First-principles data

DFT (LDA) predicts that ZnKP (11-20) (P-6m2) (film thickness 8.1 Å) has a surface formation energy of 0.8 J/m2.
DFT-r2SCAN predicts that PtBa2Si (11-20) (R3m) (film thickness 4.3 Å) has a surface formation energy of 0.5 J/m2.
DFT-HSE06 gives the (110) surface of IrRhZnAl (F-43m) (6.3 Å film) (remark: doubtful: it includes the strain energy of another functional's geometry) a surface formation energy of 2.2 J/m2.
DFT (LDA) predicts that TiZrGe2O8 (100) (Cmm2) (film thickness 9.6 Å) (remark: doubtful: it includes the strain energy of another functional's geometry) has a surface formation energy of 1.2 J/m2.